Q: What does rev-vdW-DF2 give for the band of the antisymmetric deformation of CH3 bonded to N (mixed with the antisymmetric deformation of CH3 bonded to C; 6 modes per cell) at the reacting site after the step N-H* + Hf(NEtMe)4 → N-Hf(NEtMe)3* + HNEtMe on Si(100)-(2×1), with one NH2 and one H on each dimer, and every NH2 on the same side of the row (1.2 nm² cell) (remark: not checked against measurements; the product may have lower forms)?
A: The IR intensity per cell with the field normal to the surface is 4.5 km/mol.

Task: estimate the LAK ΔSCF on r2SCAN geometries result for the nearest metal to an H on metal at an O vacancy holding one H (charge -1; with two electrons trapped on metals) in a-InGaZnO₄ model prepared by cooling at 3 K/ps (remark: not checked against measurements; a learned potential made the glass; some sites may ionize in a larger cell; some sites include a lasting rearrangement of the glass; most sites are probably less stable than at charge +1).
Answer: dispersion (1 s.d.) of zinc 2p core-level shifts among the 14 such sites occupied by zinc 0.19 eV

Q: What does rev-vdW-DF2 give for the band of the bend of OH bonded to Hf and Si (mixed with the bend of OH bonded to Hf; Hf-O stretch of OH bonded to Hf; the lower in wavenumber of 2 such; 2 modes per cell) at the reacting site before the step Hf-O-H* + SiMe3(NMe2) → Hf-O-SiMe3* + HNMe2 (earlier: HfCl4 binds at O-H and loses Cl as HCl, then H2O replaces the grafted group's Cl with OH, releasing HCl (three times)) on α-cristobalite SiO2(101) with 4.9 single silanols per nm² (1.6 nm² cell) (remark: such values missed their lab check in r2SCAN+rVV10; less sure, as it couples to atoms that were held)?
A: The intensity-weighted mean harmonic frequency is 517 1/cm.

Task: estimate the HISS result for an O vacancy with added 2 H near the interface of SiO2 on the polar faces of 4H-SiC (0.7 Å inside the amorphous SiO₂ layer from interface 2, which it forms with the C face ((0001̄)) of 4H-SiC) (remark: one site in one model; shallow levels aren't counted).
Answer: lowest-energy charge state throughout the 4H-SiC gap 0.00 e

Q: What does HSE06 on r2SCAN+rVV10 geometries give for tetragonal (P42/nmc) HfO2 with Sc on 3.12% of the cation sites and V on 3.12% of the cation sites (stress-free, one quasi-random Hf30ScVO64 cell) (remark: not checked against measurements)?
A: The calculated band gap (counting any defect levels) is 3.95 eV.

Q: What does harmonic transition-state theory on rev-vdW-DF2 give for *SiF₂CH₃ decomposition to *CH₃ + *SiF₂ over the Si-terminated (021) facet of ZrSi₂ (lattice constants c < a < b) (remark: this method missed its lab check on barriers)?
A: The log10 of the rate constant of the forward reaction in s⁻¹ at 200 °C is -3.8, the log10 of the rate constant of the forward reaction in s⁻¹ at 300 °C is -0.9, the log10 of the rate constant of the forward reaction in s⁻¹ at 400 °C is 1.1 and the log10(k_rev/s⁻¹) at 300 °C, per site at unit coverages is -2.6.

Task: estimate the ωB97X-D3(BJ) result for the gas-phase RuF₅ + GeH₃ abstraction product complex before separation into RuF₄ and GeH₃F (quintet).
Answer: entropy change from the isolated reactants at 298 K and 1 bar -126.6 J/(mol K), total Hirshfeld charge of the reactant 1 fragment -0.35 e and N_α − N_β on the first reactant fragment 3.99

Q: What does rev-vdW-DF2 give for a bilayer of ZrSSe (S-Zr-Se from the bottom) on GaSe midway between AbbA BcA and AbbA CaB stacking (stacking listed bottom to top, anions in uppercase, layers strained to a common in-plane lattice constant) (remark: not checked against measurements; sensitive to the choice of valence shells)?
A: The stacking energy relative to AbbA BcA is 20.06 meV per unit cell and the perpendicular distance between facing atomic planes of neighbouring layers is 3.203 angstrom.